Simulation summary

When P(Ga) in IGZO (ZnInGaO4) (#160) (modeled as ordered, 1 x 10^20 defects per cm^3 of charge +2, ignoring phonon scattering by free carriers, mean over all directions) is calculated with PBEsol (partly with r²SCAN force constants) + T-matrix and Boltzmann transport (remark: the same calculation in r2SCAN missed its lab check on dopants that give free carriers; the defect's scattering is probably a little low; the real, disordered material conducts heat much less well), the thermal conductivity (lattice part, 200 K) is 32.8 W/m-K, the thermal conductivity (lattice part, 400 K) is 14.5 W/m-K and the thermal conductivity (lattice part, 600 K) is 9.32 W/m-K.
When a freestanding (010)-oriented brookite (Pbca) TiO2 film 5 cation layers thick (Miller indices referred to a 9.2 × 5.4 × 5.1 Å cell, clean surface) is calculated with r²SCAN+rVV10 (remark: not checked against measurements; the k-mesh can miss a band edge), the mean IE of the two faces is 7.62 eV, the electron affinity χ (two-surface average) is 4.43 eV and the calculated electronic band gap (counting any surface states) is 3.20 eV.
When a vacancy of Si in zinc-blende SiGe (F-43m) (an ordered alloy, in its lowest form at each charge) is calculated with DD-r²SCAN (remark: not checked against measurements), the lowest principal value of the elastic dipole tensor for q = +1, EF = E_VBM (positive = expansive) is -6.2 eV, the elastic dipole tensor, middle principal component, q = +1, EF at VBM, positive if the defect expands the lattice is -5.5 eV and the largest eigenvalue of the defect force-dipole tensor at charge +1, with the Fermi level at the valence band edge (positive when the defect expands the lattice) is 0.6 eV.
We ran rev-vdW-DF2 on r²SCAN+rVV10 geometries on single Cr atom on freestanding monolayer 1H-MoSe2 with an O_Se substitutional defect in the upper face (remark: the same calculation in r2SCAN+rVV10 missed its lab check) and found that its adsorption energy at the most stable site, relative to the isolated atom (positive = bound) is 1.43 eV, its saddle-point energy for passing through, measured from the free-atom limit is 0.01 eV, its lowest-energy-site energy with respect to an adatom on the pristine monolayer is -0.29 eV and its relative energy of the pass-through transition state (zero: adatom on pristine sheet) is 1.15 eV.
When Mg(i) in zinc-blende aluminium arsenide (1×10²⁰ cm⁻³ of defects in the +2 charge state, neglecting phonon-carrier scattering) is calculated with HSE06 (partly with r²SCAN force constants) + T-matrix and Boltzmann transport (remark: the same calculation in r2SCAN missed its lab check on dopants that give free carriers; the defect's scattering is probably a little low), the mode-averaged phonon-defect scattering rate at 0.5 THz with only the interatomic force constants (IFCs) perturbed is 0.0047 ns⁻¹, the mode-averaged phonon-defect scattering rate at 1 THz with only the interatomic force constants (IFCs) perturbed is 0.10 ns⁻¹, the mode-averaged phonon-defect scattering rate at 1.5 THz with only the interatomic force constants (IFCs) perturbed is 0.75 ns⁻¹, the mode-averaged phonon-defect scattering rate at 2 THz with only the interatomic force constants (IFCs) perturbed is 4.1 ns⁻¹, the mode-averaged phonon-defect scattering rate at 3 THz with only the interatomic force constants (IFCs) perturbed is 56 ns⁻¹ and the mode-averaged phonon-defect scattering rate at 4 THz with only the interatomic force constants (IFCs) perturbed is 100 ns⁻¹.
When wurtzite AlN with In on 16.7% of the cation sites (stress-free, one quasi-random Al40In8N48 cell, uniform polarization reversal through the layered hexagonal structure) is calculated with HSE06 on r²SCAN+rVV10 geometries, the calculated electronic band gap (at the transition state) is 3.48 eV.
We ran PBEsol on r²SCAN geometries on Te on N's site at the I1 stacking fault on (0001) in AlN (P63mc) (charge +1) (remark: not checked against measurements; a lower structure may be missing) and found that its dopant segregation energy at the site closest to the fault plane, taken from the side of the polar fault with the lower dopant energy, negative values meaning segregation is favored is -0.091 eV.
When the Mg(Ga)–V(O) center in monoclinic gallium sesquioxide (charge -1, on the O site with 3 Ga at 1.84 to 1.94 Å and the Ga site with 6 O at 1.94 to 2.07 Å, atom: Ga with 3 O at 1.88 to 1.94 Å and 1 Ga at 2.50 Å, 1.6 Å from the defect) is calculated with r²SCAN ΔSCF (remark: such values missed their lab check, which had only other elements), the Ga 2p XPS chemical shift vs. the equivalent site in the defect-free crystal is -0.67 eV, the Ga 2p core-level binding energy shift relative to the average over Ga sites in the perfect crystal is -0.62 eV, the initial-state contribution to the Ga 2p core-level shift relative to the same site in the perfect crystal is -0.22 eV and the core-hole screening component of the gallium 2p XPS chemical shift vs. the same crystallographic site in the defect-free crystal is -0.45 eV.
When the gas-phase reaction MoH2Cp2 + Si(NH2)4 → MoH(NH2)Cp2 + SiH(NH2)3 (second reactant: a molecular model of an amino group; surface modeled: silicon nitride) is calculated with ωB97M-V//ωB97X-D3(BJ) (remark: not checked against measurements), the ΔH_rxn at 298 K is 141.7 kJ/mol, the Gibbs free energy change for the reaction at 100 °C and 1 bar is 131.8 kJ/mol, the Gibbs free energy change for the reaction at 200 °C and 1 bar is 129.3 kJ/mol, the Gibbs free energy change for the reaction at 300 °C and 1 bar is 126.8 kJ/mol and the Gibbs free energy change for the reaction at 400 °C and 1 bar is 124.3 kJ/mol.
We ran harmonic transition-state theory on optB88-vdW//rev-vdW-DF2 on hydrogen transfer to the surface (H2O* → OH* + H*) on Si-terminated CoSi2(111) with an initial Si adatom density of 16.1 nm⁻² (periodic surface cell of 1.12 square nanometres) (remark: the same calculation in rev-vdW-DF2 missed its lab check on clean surfaces' barriers) and found that its log10(kf/s⁻¹) at 200 °C is 8.6, its log10(kf/s⁻¹) at 300 °C is 8.9, its log10(kf/s⁻¹) at 400 °C is 9.1, its common logarithm of the rate constant of the back reaction in s⁻¹ per site, at 300 °C and unit coverages is -1.7 and its log₁₀ of the surface reaction probability per collision from the gas phase at 300 °C is -3.4.
When the reaction Y(acac)* + Hacac(g) → Y(acac)2* + H* (on O) at a top Y atom (originally bonded to 5 O) on bare bixbyite Y2O3(111) (1.94 nm² cell) is calculated with rev-vdW-DF2//r²SCAN+rVV10 (remark: not checked against measurements; a state may be metastable), the ligand-uptake reaction energy is -1.70 eV.
We ran LDA on r²SCAN geometries on the (111) CTB in boron monoarsenide (BAs) (#216) (rotation twin, 2% biaxial tensile strain in the plane) and found that its potential energy offset for electrons across the fault, cation-face side minus anion-face side is -0.036 eV.
We ran rev-vdW-DF2 on the reaction Mo(C6H6)(NH3)* → Mo(NH3)* + C6H6* on Mo/N-terminated β-Mo2N(001) and found that its breaking Mo-C bond distance at the TS is 3.21 Å, its imaginary frequency of the transition state (magnitude, rigid slab) is 18 1/cm, its Q_ads^TS (Bader, net) is -0.49 e and its ZPE correction to the forward barrier is 0.03 eV.
When Co(Si) in 4H-carborundum (Si(h) site, total magnetization 4 μ_B (q = -1) and 3 μ_B (q = -2)) is calculated with r²SCAN (remark: the spin is unsure; such values missed their lab check), the E(q = -1, Req of q = -2) − E(q = -1, Req of q = -1) is 0.22 eV, the Huang–Rhys factor S for relaxation in charge state -1 from the geometry of charge state -2 is 2.5, the effective mode energy in charge state -1, one-dimensional -1/-2 configuration coordinate is 74 meV, the E(q = -2, Req of q = -1) − E(q = -2, Req of q = -2) is 0.22 eV, the Huang–Rhys factor S for relaxation in charge state -2 from the geometry of charge state -1 is 2.5 and the effective mode energy in charge state -2, one-dimensional -1/-2 configuration coordinate is 75 meV.
When the reaction Ru(C6H6)(chd) → C12H13Ru* + H* (by C-H scission; Ru(C6H6)(chd) = (benzene)(1,3-cyclohexadiene)ruthenium) at a full inhibitor layer of bis(dimethylamino)dimethylsilane (bound by SiMe2(NMe2)2 → SiC6H17N2* + ½ H2; 1.9 per nm²), less one molecule per cell, on clean ruthenium (0001) surface (1.57 nm² periodic slab model) is calculated with r²SCAN+rVV10, the Bader net atomic charge of the reacting Ru at the saddle point is 0.07 e, the Bader net atomic charge of the reacting C at the saddle point is -0.28 e and the Bader net atomic charge of the reacting H at the saddle point is -0.05 e.
We ran GGA-PBEsol on TiO2 (anatase, 12 f.u.) with 2 of the Ti sites occupied by Ga and 1 of the O sites vacant (most stable of the configurations tested, unstressed C2/m structure, axes as in ideal anatase with a ≤ b, single-domain constant-strain values at 0 K) (remark: the same calculation in r2SCAN+rVV10 missed its lab check) and found that its secant permittivity along b between ±1 MV/cm is 44.3, its induced polarization ΔP along b at E = 1 MV/cm is 3.83 μC cm⁻² and its stored energy density U under an electric field of 1 MV/cm along b is 1.91 J/cm³.
When the dissociation of adsorbed HCl into adsorbed Cl and H on Si-terminated Mo5Si3(110) is calculated with r²SCAN+rVV10//rev-vdW-DF2 (remark: not checked against measurements), the ΔrE for separately adsorbed species is -2.05 eV.
When a C atom (in C2H6ClSi; bonded to 3 H and Si; one of 2 alike) of the adsorbed product of the step O-H* + SiMe3Cl → O-SiMe2Cl* + CH4 on α-cristobalite SiO2(101) with 4.9 single silanols per nm² (coverage 0.61 per nm²) is calculated with r²SCAN ΔSCF on r²SCAN+rVV10 geometries (remark: its lab check passed, but had no case like this; the product may have lower forms), the C 1s XPS binding energy referred to the vacuum level of the surface before adsorption and calibrated to a single measured peak is 290.02 eV.
We ran binary-encounter-Bethe (BEB) theory on Hartree-Fock orbitals with an ωB97M-V threshold on gaseous Sn(NMe2) (name: (dimethylamido)tin) (remark: not checked against measurements) and found that its maximum total EI cross section is 12.5 Å² and its incident electron energy at maximum ionization cross section is 62 eV.
When the elementary step cyclo[C(CH2CH3)CH2CH2CH2CHCH]* → cyclo[C(CH2CH3)CH2CH2CHCHCH]* + H* on the Mo(111) surface is calculated with r²SCAN+rVV10//rev-vdW-DF2 (remark: not checked against measurements), the ΔrE for separately adsorbed species is -0.52 eV.
We ran optB88-vdW//rev-vdW-DF2 on splitting of chemisorbed SiBr3Cl into adsorbed SiBr2Cl and a bromine adatom on Si-terminated Mo3Si(110) (remark: not checked against measurements) and found that its ΔrE for separately adsorbed species is -1.53 eV.
When [Zn(C2H3N3)(H2O)5]2+ (solvent: water) (octahedral, singlet, ligand bound by 1 ring N, protonated at ring N; ligand, in any protonation state: 1,2,3-triazole) is calculated with B3LYP-D4/C-PCM with no outer waters, the max. harmonic vib. freq. is 3826 1/cm.
When the second transition state in the aqueous oxidation of the Si-Si bond of SiH2(OH)-Si(SiH3)(GeH3)2 (a cluster model of SiGe) by H2O2 (3 further explicit waters, etchant at 1 mol/L, multistep oxidation; at this point: 2 H transfers) is calculated with B3LYP-D4/C-PCM, the Si(central)–Si(leaving) bond length is 2.396 Å and the absolute value of the imaginary frequency is 485 1/cm.
When Y3Ru (#62) (r2SCAN-optimized geometry with lattice parameters c < a < b) is calculated with PBEsol + Boltzmann transport with a constant mean free path (remark: the same calculation in r2SCAN missed its lab check), the Hall carrier density at 295 K from the absolute value of the average Hall coefficient is 1.95 ×10²² cm⁻³ and the μH/λ at 295 K (mean free path λ in nm) is 0.908 cm²/Vs.
We ran scalar-relativistic ωB97M-V on an isolated pair of neutral Li and Sr atoms (lowest electronic state found, spin-unrestricted) (remark: unlike r2SCAN's) and found that its number of spin-up minus spin-down electrons with the atoms 0.7 Å apart is 1, its number of spin-up minus spin-down electrons with the atoms 0.8 Å apart is 1, its number of spin-up minus spin-down electrons with the atoms 0.9 Å apart is 1, its number of spin-up minus spin-down electrons with the atoms 1 Å apart is 1, its number of spin-up minus spin-down electrons with the atoms 1.1 Å apart is 1 and its number of spin-up minus spin-down electrons with the atoms 1.2 Å apart is 1.
We ran DLPNO-CCSD(T)/CBS//B3LYP-D4 plus ωB97M-V/SMD solvation on OH⁻ attack on cluster-modeled low-k organosilicate (Si(OH)F2-CH3) in water with Si-C bond rupture (associative attack at 1 molar etchant, with 3 more water molecules included explicitly) (remark: this method missed its lab check) and found that its free energy of activation ΔG_act (25 °C, max. rise from reactants or any prior minimum) is 155.6 kJ/mol and its per-bond log10 TST rate (rate in s⁻¹) for 1 M etchant at T = 25 °C is -14.5.
When the activated complex in the gas-phase protolytic reaction between WOCl4 and H2O2 that yields WO(OOH)Cl3 and HCl (on the singlet potential energy surface) is calculated with ωB97X-D3(BJ), the d(H–Cl) of the forming bond is 1.49 Å and the Mayer bond order of the developing hydrogen–chlorine bond is 0.59.
When the Si vacancy on Si-terminated fluorite NiSi2(311) (without reconstruction, thermodynamically most stable termination) is calculated with PBEsol + transition-state theory with r²SCAN vibrations (remark: the same calculation in r2SCAN missed its lab check on pure metals' adatoms; a lower form of the defect may exist; this ideal face wouldn't be stable in equilibrium), the log10 D_defect (cm²/s) at 300 °C, ∥ [0-11] is -7.9.
When the wet chemical oxidation of the Si-Si bond of Si(SiH3)2(OH)-SiH3 (Si cluster model) with aqueous Cl2 (concerted oxidation with 3 additional explicit waters, etchant concentration 1 mol L⁻¹) is calculated with ωB97M-V/SMD//B3LYP-D4 (remark: this method missed its lab check), the reactant-complex free energy at 25 °C, referenced to the free reactants is 17.9 kJ/mol, the Gibbs energy of the transition state relative to the separated reactants (2 Si-Cl bonds form, Si-Si breaks and Cl-Cl breaks, 25 °C) is 73.1 kJ/mol and the relative free energy of the product complex (PC) at 25 °C, with the sum of the isolated reactants set to zero is -390.6 kJ/mol.
When the gas-phase ion-pair formation e⁻ + AlH2(NMe3) → AlH(NMe3)⁺ + H⁻ + e⁻ is calculated with PBE0-D3(BJ)//ωB97X-D3(BJ) (remark: not checked against measurements), the thermodynamic threshold (T = 0 K) is 8.07 eV.
We ran ωB97M-V/SMD//B3LYP-D4 on Zr–N bond cleavage in Zr(OH)3-NH2 (a cluster model of an oxidized zirconium nitride surface) by HCl in aqueous solution (with 3 extra waters treated explicitly, 1 mol L⁻¹ preassembled etchant, metal first coordinates the incoming group) (remark: this method missed its lab check; the metal has fewer neighbors than in many solids, so may react far more easily than its film; the metal may hold too few waters; ωB97M-V's barriers on metals are below measured ones) and found that its free energy of activation ΔG_act (25 °C, max. rise from reactants or any prior minimum) is 58.4 kJ/mol and its log₁₀(k_TST/s⁻¹) per bond (25 °C, [preassociated etchant] = 1 M) is 2.6.
We ran LC-ωPBE-D3(BJ)/SMD//B3LYP-D4 on the Si–O bond-breaking step in the wet etching of SiO2 (modeled by the Si(OH)3-OSiH3 cluster) by aqueous HF with H3PO4 (3 additional explicit water molecules, 1 M preassociated etchant, associative pathway) (remark: this method missed its lab check; in ωB97M-V/SMD it lies below a neighboring minimum, so is no barrier from that side) and found that its free energy of the hydrogen-transfer transition state TS2 with respect to the isolated reactants at 25 °C is 39.0 kJ/mol and its Gibbs free energy of TS3 (Si-O bond cleavage) relative to the separated reactants at 25 °C is 40.3 kJ/mol.